Relaxed structures from a DFT study of B substituting for Si at the metastable form of the coincidence interface of Si-terminated NiSi2(111) with O-terminated α-quartz SiO2(0001)

They can include metastable forms and reference structures, such as a clean host or a free molecule. Learned potentials proposed many of the starting structures, and made any amorphous part.

A slab (Ni37O48Si94, net moment 3.7 μB), relaxed in r2SCAN with the first 33 atoms held:
179
Lattice="9.52 3.2978 0 -7.616 6.5957 0 0 0 39.92" pbc="T T F"
Si -4.725 6.438 15.118
Si 0.007 7.894 15.111
Si -1.216 3.281 15.294
Si 3.422 4.505 15.457
O 3.299 1.285 15.722
O 0.062 6.481 15.89
O -1.65 4.631 16.091
O -0.281 2.346 16.247
O 0.057 9.114 16.187
O -5.008 5.403 16.331
O 2.869 5.795 16.277
O 3.897 3.492 16.68
Si -0.904 5.771 17.042
Si 3.814 1.872 17.183
Si 0.181 2.374 17.831
Si 2.185 5.782 17.799
Si 0.182 8.958 17.827
Si -5.48 5.61 17.904
Si 5.989 5.664 18.043
Ni -1.783 7.681 18.413
Ni 2.107 1.283 18.648
Ni 0.314 4.602 18.624
Ni 4.049 4.513 18.654
Ni 2.094 7.889 18.708
Ni -3.618 4.494 18.822
Ni 7.812 4.509 18.758
Si 5.904 3.304 19.25
Si 0.221 0.179 19.264
Si 2.149 3.438 19.348
Si -1.619 3.474 19.327
Si -3.626 6.698 19.329
Si 3.986 6.716 19.282
Si 0.19 6.78 19.31
O 2.366 9.019 6.499
O -2.16 7.374 6.633
O 0.92 4.116 6.865
O 5.604 5.741 6.883
O 2.716 2.305 7.581
O 7.406 3.973 7.665
O -0.724 0.841 8.05
Si 1.933 9.231 8.042
O 4.07 2.453 8.071
Si 1.758 3.571 8.133
Si -2.755 7.572 8.122
Si 6.477 5.283 8.163
O -3.749 6.4 8.6
O 0.891 8.159 8.635
O -2.023 3.088 8.762
O 2.732 4.644 8.854
O -6.349 6.033 9.072
O 0.667 3.002 9.192
O 5.406 4.815 9.29
O -1.661 7.82 9.289
Si -4.889 6.227 9.721
Si -0.814 3.175 9.826
Si -0.182 8.152 9.832
Si 3.929 4.665 9.937
O -0.836 4.638 10.507
O 2.664 0.953 10.648
O 7.407 2.964 10.63
O -4.492 4.939 10.629
O 3.829 3.35 10.874
O 3.707 5.947 10.895
O 0.282 7.013 10.879
O -1.081 2.08 10.984
Si 3.143 2.117 11.642
Si -0.281 5.688 11.584
Si 7.877 4.059 11.707
Si 4.32 7.215 11.66
O 3.107 8 12.366
O 1.825 2.601 12.463
O 0.942 5.086 12.473
O -1.546 6.084 12.507
O 4.27 1.526 12.639
O 9.085 3.493 12.61
O 6.618 4.405 12.681
O 5.374 6.717 12.799
Si 1.167 3.76 13.372
Si -2.43 7.056 13.415
Si 2.335 8.977 13.363
Si 5.897 5.459 13.666
O -0.31 3.44 13.963
O -3.43 6.055 14.233
O 1.319 8.035 14.206
O -6.096 6.474 14.272
O -1.41 7.941 14.334
O 4.644 4.796 14.465
O 2.167 3.958 14.63
O -2.6 2.599 14.845
Si -1.711 7.781 20.763
Si 2.133 1.242 20.897
Si 0.261 4.532 20.887
Si 4.037 4.471 20.884
Si 2.124 7.829 20.935
Si 7.841 4.537 20.964
Si -3.536 4.552 21.004
Ni 0.22 0.141 21.726
Ni 5.941 3.375 21.672
Ni -3.587 6.744 21.745
Ni 0.207 6.732 21.709
Ni 4.049 6.693 21.676
Ni -1.636 3.434 21.76
Ni 2.146 3.427 21.764
Si -5.491 5.619 22.424
Si 2.121 5.633 22.432
Si 5.955 5.595 22.416
Si 0.226 8.916 22.443
Si 0.251 2.325 22.472
Si 4.04 2.323 22.469
Si -1.674 5.646 22.465
Si 0.215 0.133 24.034
Si -1.657 3.437 24.049
Si 2.148 3.42 24.049
Si 5.939 3.403 23.991
Si -3.58 6.732 24.034
Si 0.224 6.722 24.015
Si 4.04 6.715 24
Ni 5.947 5.604 24.748
Ni 0.244 2.327 24.818
Ni 4.053 2.319 24.821
Ni -5.496 5.622 24.766
Ni -1.675 5.648 24.813
Ni 2.136 5.632 24.781
Ni 0.215 8.908 24.789
Si -3.582 4.517 25.513
Si 4.039 4.518 25.544
Si 7.849 4.514 25.541
Si 2.149 1.222 25.578
Si 0.228 4.536 25.556
Si -1.677 7.831 25.626
Si 2.126 7.824 25.554
Si 0.245 2.332 27.143
Si -5.481 5.631 27.115
Si 2.132 5.617 27.123
Si 5.946 5.599 27.091
Si -1.681 5.665 27.147
Si 0.223 8.905 27.135
Si 4.048 2.306 27.163
Ni -3.576 4.521 27.794
Ni 4.039 4.498 27.844
Ni 7.86 4.504 27.831
Ni 2.148 1.226 27.9
Ni 0.217 4.554 27.86
Ni 2.135 7.819 27.859
Ni -1.676 7.845 27.989
Si -1.686 3.414 28.609
Si 4.056 6.699 28.607
Si 0.26 0.127 28.672
Si 2.099 3.426 28.699
Si -3.587 6.694 28.721
Si 0.227 6.74 28.723
Si 5.963 3.459 28.783
Si 3.983 4.377 30.168
Si -3.577 4.471 30.172
Si 7.95 4.502 30.178
Si 0.16 4.595 30.243
Si 2.168 7.771 30.211
Si 2.221 1.259 30.391
Si -1.771 7.904 30.454
Ni -1.696 3.358 30.843
Ni 4.056 6.657 30.82
Ni -7.306 6.66 30.926
Ni 1.947 3.498 30.957
Ni -3.583 6.551 30.978
Ni 0.208 6.78 31.008
Ni 6.11 3.631 31.112
Ni 4.041 2.348 31.398
Si 0.326 8.92 31.726
Si -5.463 5.51 31.823
Si -1.675 5.565 31.787
Si 2.076 5.695 31.829
Si 0.173 2.329 31.891
Si 6.028 5.825 32.18
Ni 4.055 4.691 32.368
Si -1.591 3.591 33.238
Si 0.027 0.29 33.312
Si 3.97 6.835 33.281
Si 4.892 2.833 33.356
Si 7.053 3.775 33.406

A slab (BNi37O48Si93, net moment 3.7 μB), relaxed in r2SCAN with the first 33 atoms held:
179
Lattice="9.52 3.2978 0 -7.616 6.5957 0 0 0 39.92" pbc="T T F"
Si -4.725 6.438 15.118
Si 0.007 7.894 15.111
Si -1.216 3.281 15.294
Si 3.422 4.505 15.457
O 3.299 1.285 15.722
O 0.062 6.481 15.89
O -1.65 4.631 16.091
O -0.281 2.346 16.247
O 0.057 9.114 16.187
O -5.008 5.403 16.331
O 2.869 5.795 16.277
O 3.897 3.492 16.68
Si -0.904 5.771 17.042
Si 3.814 1.872 17.183
Si 0.181 2.374 17.831
Si 2.185 5.782 17.799
Si 0.182 8.958 17.827
Si -5.48 5.61 17.904
Si 5.989 5.664 18.043
Ni -1.783 7.681 18.413
Ni 2.107 1.283 18.648
Ni 0.314 4.602 18.624
Ni 4.049 4.513 18.654
Ni 2.094 7.889 18.708
Ni -3.618 4.494 18.822
Ni 7.812 4.509 18.758
Si 5.904 3.304 19.25
Si 0.221 0.179 19.264
Si 2.149 3.438 19.348
Si -1.619 3.474 19.327
Si -3.626 6.698 19.329
Si 3.986 6.716 19.282
Si 0.19 6.78 19.31
O 2.368 9.023 6.499
O -2.162 7.375 6.634
O 0.92 4.121 6.866
O 5.605 5.746 6.885
O 2.717 2.308 7.579
O 7.406 3.976 7.665
O -0.723 0.844 8.048
Si 1.934 9.235 8.041
O 4.071 2.456 8.07
Si 1.76 3.574 8.132
Si -2.755 7.575 8.122
Si 6.478 5.287 8.164
O -3.749 6.404 8.602
O 0.892 8.163 8.634
O -2.022 3.091 8.764
O 2.733 4.647 8.854
O -6.349 6.037 9.072
O 0.669 3.002 9.191
O 5.406 4.819 9.291
O -1.66 7.823 9.288
Si -4.889 6.228 9.723
Si -0.811 3.176 9.827
Si -0.18 8.155 9.831
Si 3.93 4.666 9.937
O -0.832 4.638 10.508
O 7.408 2.966 10.631
O -4.493 4.938 10.627
O 2.664 0.952 10.654
O 3.83 3.349 10.871
O 3.707 5.946 10.899
O 0.284 7.015 10.876
O -1.077 2.08 10.984
Si 3.141 2.12 11.643
Si -0.283 5.693 11.583
Si 7.877 4.062 11.708
Si 4.318 7.216 11.661
O 3.104 8.004 12.362
O 1.821 2.61 12.458
O 0.937 5.095 12.48
O -1.553 6.092 12.497
O 4.264 1.533 12.647
O 9.081 3.496 12.616
O 6.616 4.41 12.678
O 5.37 6.721 12.802
Si 1.166 3.765 13.372
Si -2.433 7.06 13.414
Si 2.333 8.978 13.363
Si 5.896 5.462 13.666
O -0.311 3.441 13.963
O -3.429 6.056 14.233
O 1.32 8.035 14.207
O -6.096 6.474 14.271
O -1.41 7.941 14.333
O 4.643 4.797 14.465
O 2.167 3.958 14.629
O -2.599 2.599 14.845
Si -1.713 7.779 20.763
Si 2.134 1.237 20.897
Si 0.258 4.529 20.888
Si 4.04 4.471 20.883
Si 2.122 7.827 20.936
Si -3.536 4.547 21.003
Si 7.845 4.528 20.963
Ni 0.227 0.135 21.732
Ni 5.943 3.374 21.67
Ni -3.586 6.738 21.748
Ni 0.201 6.73 21.712
Ni 4.049 6.692 21.676
Ni -1.637 3.425 21.755
Ni 2.147 3.424 21.754
Si -5.487 5.613 22.437
Si 2.119 5.63 22.421
Si 5.955 5.593 22.419
Si 0.227 8.915 22.444
Si 0.253 2.323 22.467
Si 4.041 2.321 22.462
Si -1.676 5.636 22.467
Si 0.224 0.129 24.041
Si -1.661 3.425 24.046
Si 2.15 3.42 24.038
Si 5.939 3.405 23.989
Si -3.577 6.725 24.038
Si 0.213 6.724 24.017
Si 4.035 6.717 24.001
Ni 0.251 2.328 24.808
Ni 4.053 2.319 24.806
Ni -5.485 5.618 24.791
Ni -1.681 5.626 24.813
Ni 2.124 5.63 24.76
Ni 5.936 5.604 24.752
Ni 0.216 8.916 24.79
Si 4.025 4.518 25.533
Si 7.849 4.526 25.538
Si 2.127 7.818 25.545
Si 2.152 1.224 25.579
Si -3.581 4.504 25.553
Si 0.228 4.531 25.559
Si -1.677 7.818 25.605
Si 0.249 2.335 27.136
Si 4.047 2.305 27.148
Si -5.474 5.622 27.143
Si -1.691 5.639 27.148
Si 2.115 5.628 27.106
Si 5.927 5.601 27.101
Si 0.218 8.918 27.13
Ni 3.999 4.499 27.824
Ni 7.854 4.533 27.83
Ni 2.124 7.816 27.84
Ni 2.151 1.233 27.9
Ni -3.579 4.494 27.859
Ni 0.211 4.549 27.861
Ni -1.678 7.821 27.941
Si 0.245 0.113 28.622
Si -1.675 3.42 28.671
Si 2.09 3.426 28.741
Si 5.942 3.45 28.67
Si -3.585 6.689 28.734
Si 4.018 6.694 28.652
Si 0.232 6.751 28.712
Si 4.001 4.41 30.152
Si 7.957 4.544 30.191
Si 0.206 4.639 30.215
Si 2.163 7.862 30.241
Si -3.555 4.427 30.262
Si 2.257 1.299 30.36
Si -1.75 7.87 30.421
Ni 0.359 0.195 30.846
Ni 6.078 3.555 30.903
Ni 4.045 6.681 30.868
Ni -1.587 3.407 30.962
Ni 1.888 3.475 31.048
Ni -3.597 6.533 30.995
Ni 0.25 6.82 30.983
Ni 4.038 2.357 31.357
B 0.084 2.141 31.58
Si -1.635 5.63 31.701
Si 0.278 9.017 31.753
Si -5.539 5.545 31.854
Si 6.061 5.652 31.865
Ni 4.073 4.698 32.345
Si 1.815 5.597 32.273
Si -0.081 0.35 33.151
Si -1.253 2.528 33.238
Si 0.873 3.511 33.214
Si 3.111 2.898 33.27
Si 3.665 6.778 33.298

A slab (Ni37O48Si94, net moment 3.7 μB), relaxed in r2SCAN with the first 33 atoms held:
179
Lattice="9.52 3.2978 0 -7.616 6.5957 0 0 0 39.92" pbc="T T F"
Si -4.725 6.438 15.118
Si 0.007 7.894 15.111
Si -1.216 3.281 15.294
Si 3.422 4.505 15.457
O 3.299 1.285 15.722
O 0.062 6.481 15.89
O -1.65 4.631 16.091
O -0.281 2.346 16.247
O 0.057 9.114 16.187
O -5.008 5.403 16.331
O 2.869 5.795 16.277
O 3.897 3.492 16.68
Si -0.904 5.771 17.042
Si 3.814 1.872 17.183
Si 0.181 2.374 17.831
Si 2.185 5.782 17.799
Si 0.182 8.958 17.827
Si -5.48 5.61 17.904
Si 5.989 5.664 18.043
Ni -1.783 7.681 18.413
Ni 2.107 1.283 18.648
Ni 0.314 4.602 18.624
Ni 4.049 4.513 18.654
Ni 2.094 7.889 18.708
Ni -3.618 4.494 18.822
Ni 7.812 4.509 18.758
Si 5.904 3.304 19.25
Si 0.221 0.179 19.264
Si 2.149 3.438 19.348
Si -1.619 3.474 19.327
Si -3.626 6.698 19.329
Si 3.986 6.716 19.282
Si 0.19 6.78 19.31
O 2.367 9.02 6.498
O -2.159 7.375 6.634
O 0.92 4.118 6.865
O 5.606 5.745 6.884
O 2.717 2.306 7.58
O 7.407 3.976 7.663
O -0.722 0.843 8.047
Si 1.934 9.234 8.041
O 4.071 2.455 8.07
Si 1.759 3.572 8.132
Si -2.753 7.575 8.122
Si 6.479 5.285 8.163
O -3.747 6.403 8.602
O 0.893 8.162 8.635
O -2.022 3.089 8.764
O 2.733 4.645 8.853
O -6.347 6.037 9.07
O 0.669 3.002 9.191
O 5.406 4.817 9.29
O -1.659 7.824 9.289
Si -4.888 6.229 9.722
Si -0.811 3.177 9.827
Si -0.18 8.155 9.832
Si 3.929 4.667 9.936
O -0.832 4.64 10.505
O 7.41 2.968 10.629
O -4.492 4.939 10.628
O 2.665 0.954 10.651
O 3.83 3.351 10.872
O 3.707 5.949 10.894
O 0.282 7.017 10.879
O -1.077 2.082 10.986
Si 3.142 2.12 11.642
Si -0.283 5.692 11.583
Si 7.878 4.062 11.708
Si 4.318 7.217 11.659
O 3.105 8.003 12.363
O 1.823 2.607 12.46
O 0.938 5.092 12.477
O -1.552 6.089 12.5
O 4.266 1.531 12.644
O 9.082 3.495 12.614
O 6.616 4.409 12.679
O 5.37 6.719 12.8
Si 1.166 3.764 13.372
Si -2.432 7.059 13.414
Si 2.334 8.978 13.363
Si 5.896 5.461 13.666
O -0.31 3.441 13.964
O -3.43 6.056 14.233
O 1.32 8.035 14.207
O -6.096 6.474 14.271
O -1.41 7.941 14.333
O 4.644 4.796 14.466
O 2.167 3.959 14.629
O -2.599 2.599 14.845
Si -1.713 7.778 20.762
Si 2.136 1.236 20.898
Si 0.259 4.528 20.888
Si 4.039 4.471 20.884
Si 2.122 7.826 20.936
Si -3.536 4.545 21.003
Si 7.845 4.528 20.963
Ni 0.227 0.136 21.731
Ni 5.942 3.372 21.667
Ni -3.585 6.735 21.748
Ni 0.201 6.728 21.71
Ni 4.048 6.693 21.68
Ni -1.636 3.424 21.756
Ni 2.147 3.424 21.754
Si -5.488 5.615 22.439
Si 2.118 5.629 22.424
Si 5.954 5.591 22.416
Si 0.227 8.914 22.439
Si 0.253 2.323 22.47
Si 4.04 2.318 22.461
Si -1.675 5.634 22.468
Si 0.223 0.13 24.039
Si -1.66 3.424 24.046
Si 2.148 3.419 24.039
Si 5.936 3.403 23.985
Si -3.576 6.721 24.038
Si 0.214 6.721 24.016
Si 4.034 6.719 24.005
Ni 5.936 5.601 24.748
Ni 0.251 2.329 24.813
Ni 4.051 2.314 24.803
Ni -5.489 5.624 24.796
Ni -1.677 5.624 24.816
Ni 2.122 5.629 24.766
Ni 0.214 8.915 24.782
Si -3.582 4.503 25.543
Si 4.026 4.514 25.527
Si 7.849 4.522 25.534
Si 2.123 7.819 25.545
Si 2.15 1.228 25.592
Si 0.23 4.53 25.572
Si -1.677 7.816 25.601
Si 0.25 2.336 27.144
Si 4.05 2.302 27.141
Si -5.477 5.631 27.146
Si -1.685 5.636 27.15
Si 2.116 5.626 27.111
Si 5.931 5.599 27.091
Si 0.22 8.913 27.12
Ni -3.583 4.493 27.845
Ni 4.009 4.495 27.817
Ni 7.856 4.525 27.825
Ni 2.122 7.82 27.841
Ni 2.152 1.246 27.926
Ni 0.216 4.546 27.887
Ni -1.675 7.82 27.938
Si 0.249 0.111 28.641
Si 4.016 6.69 28.633
Si -1.683 3.418 28.664
Si 5.944 3.44 28.665
Si -3.573 6.681 28.722
Si 0.231 6.757 28.726
Si 2.108 3.448 28.763
Si 4.048 4.412 30.142
Si -3.581 4.431 30.239
Si 7.914 4.503 30.16
Si 0.204 4.635 30.241
Si 2.155 7.831 30.242
Si 2.299 1.303 30.351
Si -1.745 7.859 30.42
Ni 4.033 6.657 30.842
Ni 0.371 0.141 30.882
Ni 6.069 3.537 30.909
Ni -1.644 3.406 30.956
Ni -3.582 6.525 30.985
Ni 0.244 6.816 31.007
Ni 1.993 3.605 31.098
Ni 4.05 2.337 31.38
Si 0.232 2.256 31.623
Si -1.636 5.624 31.724
Si -5.496 5.506 31.838
Si 0.273 9.023 31.782
Si 6.037 5.658 31.872
Ni 4.068 4.692 32.343
Si 1.866 5.737 32.313
Si -0.169 0.316 33.275
Si 3.186 2.863 33.319
Si 3.778 6.816 33.294
Si -1.269 2.71 33.406
Si 1.024 3.754 33.446
